bare Cu(111) surface, reaction [C2H3O2]* + Zr(NMe2)4 → NMe2* + [C2H3O2]Zr(NMe2)3* (Zr(NMe2)4 = tetrakis(dimethylamido)zirconium) at a full inhibitor layer of acetic acid (bound by AcOH → C2H3O2* + ½ H2; 6.7 per nm²), less one molecule per cell,, cell footprint 1.48 nm² by r²SCAN+rVV10 (remark: not checked against measurements; from a constrained structure, not a true saddle; the top may be a constrained point on the way into the layer) => transition-state energy (relative to the separated reactants) -0.16 eV